We ran r²SCAN+rVV10 on Ba₃IrN₃ [P6₃/m, #176] and found that its volume is 22.4 Å³/atom.